Calculated properties

We ran r²SCAN+rVV10 on BiGaO3 (space group R-3, rhombohedral) and found that its exfoliation energy (E_exf) is 19.6 meV/Å², its E_exf is 45 meV/atom and its IE (monolayer) is 4.96 eV.

When Ba2Au (space group P-3m1, trigonal) is calculated with r²SCAN+rVV10, the exfoliation energy (E_exf) is 28.5 meV/Å², the E_exf is 183 meV/atom, the density of states D(EF) of the free-standing layer is 0.52 per eV per atom, the single-layer work function Φ is 2.65 eV and the layer thickness between outermost atomic planes is 3.41 Å.

When C13H12Br2N4OPb (space group P-1, triclinic) is calculated with r²SCAN+rVV10, the exfoliation energy (E_exf) is 19.5 meV/Å², the E_exf is 27 meV/atom and the interlayer binding energy without relaxation of the isolated layer is 24.7 meV/Å².

When Bi2SnTe4 (space group R-3m) is calculated with r²SCAN+rVV10, the exfoliation energy (E_exf) is 18.9 meV/Å², the E_exf is 46 meV/atom and the IE (monolayer) is 5.22 eV.

When NaTiI4 (space group P2/m) is calculated with r²SCAN+U+rVV10, the exfoliation energy (E_exf) is 11.7 meV/Å², the E_exf is 62 meV/atom and the IE (monolayer) is 6.42 eV.

When ordered Ta1.5Nb0.5Se (space group P4mm, tetragonal) is calculated with r²SCAN+rVV10, the exfoliation energy (E_exf) is 34.7 meV/Å², the E_exf is 66 meV/atom, the density of states D(EF) of the free-standing layer is 0.68 per eV per atom, the electrostatic potential step across the monolayer is 0.11 eV and the layer thickness between outermost atomic planes is 7.20 Å.

We ran r²SCAN+rVV10 on Ba7SrAu3 (space group Cm, monoclinic) and found that its exfoliation energy (E_exf) is 33.8 meV/Å², its E_exf is 228 meV/atom, its exfoliation energy for a more favorable stacking order is 34.8 meV/Å², its density of states D(EF) of the free-standing layer is 0.94 per eV per atom and its single-layer work function Φ is 2.47 eV.

When NbAsO4 (space group P-1, triclinic) is calculated with r²SCAN+rVV10, the exfoliation energy (E_exf) is 15.0 meV/Å², the E_exf is 32 meV/atom, the IE (monolayer) is 6.72 eV and the depth of the monolayer conduction band minimum below the vacuum level is 3.42 eV.